low-density amorphous structure of InGaZnO4 at 4.75 grams per cubic centimetre, Ga atom (bonded to 4 O at 1.81 to 1.95 Å) (the higher in coupling of 2 such), non-defective cell, melt-quench realization 4 by LAK on r²SCAN geometries (remark: such values missed their lab check; a learned potential made the glass) → NQCC C_Q for Ga-71 24.1 MHz
amorphous multicomponent oxide with In, Ga and Zn cations in a mole ratio of 1:3:2, Ga atom (bonded to 4 O; 3.22 Å from the defect) at an O vacancy (charge 0; the missing O was bonded to 2 In and 1 Ga; nearest metals In at 1.6 Å, Ga at 1.9 Å, In at 2.0 Å, Ga at 3.2 Å and Ga at 3.2 Å) by LAK on r²SCAN geometries (remark: such values missed their lab check; a learned potential made the glass) → NQCC C_Q for Ga-71 22.9 MHz